First-principles data

At the PBEsol level, the TaCo3 (1 0 0) surface (I4/mmm) (9.0 Å film) shows an electronic DOS in a window of about ±0.2 eV centered on the Fermi energy of 1.266 states/eV per atom, a spin polarization P close to the Fermi level of -41.01 % and a maximum site-projected spin moment of 1.522 μB. According to PBEsol, the Ca2BiAs (1 1 0) surface (P4/mmm) (10.0 Å film) (remark: doubtful) has an electronic DOS in a window of about ±0.2 eV centered on the Fermi energy of 0.800 states/eV per atom. At the r2SCAN+rVV10 level, the YNi4Sn6 (0 0 1) surface (I-42m) (13.9 Å film) shows an electronic DOS in a window of about ±0.2 eV centered on the Fermi energy of 0.486 states/eV per atom. According to vdW-DF2, a (100)-cut slab of Zr2ZnAl (about 11 Å thick ({110} on the underlying tetragonal axes), with Tl for the outermost Al) has an electronic DOS in a window of about ±0.2 eV centered on the Fermi energy of 0.924 states/eV per atom. At the r²SCAN level, the (11-20) surface of Hf2NbMoC4 (R3m) (6.4 Å film) shows an electronic DOS in a window of about ±0.2 eV centered on the Fermi energy of 0.407 states/eV per atom. According to LDA, Zr8Cu (I4/mmm) has an electronic DOS in a window of about ±0.2 eV centered on the Fermi energy of 1.333 states/eV per atom. According to WC, the ZrAgAl (1 1 0) surface (Cmcm) (9.1 Å film) has an electronic DOS in a window of about ±0.2 eV centered on the Fermi energy of 0.799 states/eV per atom. At the HSE06 level, Ru3Co (P63/mmc) shows an electronic DOS in a window of about ±0.2 eV centered on the Fermi energy of 0.689 states/eV per atom. At the HSE06 level, MgLa2P2 (P4/mbm) shows an electronic DOS in a window of about ±0.2 eV centered on the Fermi energy of 0.137 states/eV per atom. At the HSE06 level, the Ca2AlF8 (1 0 0) surface (C2/m) (13.1 Å film) shows an electronic DOS in a window of about ±0.2 eV centered on the Fermi energy of 0.433 states/eV per atom. At the HSE06 level, the Pd4Al (0 0 1) surface (P213) (9.9 Å film) shows an electronic DOS in a window of about ±0.2 eV centered on the Fermi energy of 0.268 states/eV per atom. At the SOGGA level, the Y5RhAu4 (1 0 1) surface (P4/mmm) (10.3 Å film) (remark: doubtful) shows an electronic DOS in a window of about ±0.2 eV centered on the Fermi energy of 0.753 states/eV per atom. According to HSE06, the Co2PtPd (1 1 0) surface (P4/mmm) (9.3 Å film) (remark: doubtful: the cells may be in different spin or electronic states, so their differences needn't come from the stated change) has an electronic DOS in a window of about ±0.2 eV centered on the Fermi energy of 0.313 states/eV per atom, a spin polarization P close to the Fermi level of -15.64 % and a maximum site-projected spin moment of 2.614 μB. According to r2SCAN+SOC, the Mg4Ag5Zn (1 1 0) surface (P4/mmm) (9.2 Å film) (remark: doubtful) has an electronic DOS in a window of about ±0.2 eV centered on the Fermi energy of 0.344 states/eV per atom. At the HSE06 level, the (100) surface of LaCuNiGe2 (P4/nmm) (6.3 Å film) shows an electronic DOS in a window of about ±0.2 eV centered on the Fermi energy of 0.489 states/eV per atom. According to PBEsol, NbMoN (P4/nmm) has an electronic DOS in a window of about ±0.2 eV centered on the Fermi energy of 0.297 states/eV per atom, a Voigt–Reuss–Hill shear modulus of 174.1 GPa, a Young's modulus E in the Hill approximation of 440.3 GPa, a C11 of 557.9 GPa, a C12 of 223.2 GPa and a C13 of 173.1 GPa. At the r²SCAN level, a (110) film of ZrTiCu (about 9 Å thick, with Li for the outermost Cu) shows an electronic DOS in a window of about ±0.2 eV centered on the Fermi energy of 0.795 states/eV per atom, a spin polarization P close to the Fermi level of -3.97 % and a maximum site-projected spin moment of 1.151 μB. According to r²SCAN, the TiTa2NbC4 (1 1 0) surface (P4/mmm) (8.8 Å film) has an electronic DOS in a window of about ±0.2 eV centered on the Fermi energy of 0.268 states/eV per atom. According to TASK, the La3Cu2 (1 0 1) surface (I4/mmm) (10.7 Å film) has an electronic DOS in a window of about ±0.2 eV centered on the Fermi energy of 0.694 states/eV per atom. According to BEEF-vdW, the (100) surface of VMn2Al5 (I4/mmm) (9.5 Å film) has an electronic DOS in a window of about ±0.2 eV centered on the Fermi energy of 0.437 states/eV per atom, a spin polarization P close to the Fermi level of -21.08 % and a maximum site-projected spin moment of 3.020 μB. At the PBEsol level, the Ti6GeSi2 (10-10) surface (P-62m) (11.9 Å film) shows an electronic DOS in a window of about ±0.2 eV centered on the Fermi energy of 0.985 states/eV per atom. At the LDA level, the CaNiAl (0 1 0) surface (Pbcm) (11.2 Å film) shows an electronic DOS in a window of about ±0.2 eV centered on the Fermi energy of 0.575 states/eV per atom. At the PBEsol level, the (10-10) surface of La3PdGa3Ge2 (P-62m) (12.5 Å film) shows an electronic DOS in a window of about ±0.2 eV centered on the Fermi energy of 0.554 states/eV per atom. According to LDA, a (010)-cut slab of CaY2Te3 (about 9 Å thick, with Sr for the outermost Ca) has an electronic DOS in a window of about ±0.2 eV centered on the Fermi energy of 0.477 states/eV per atom.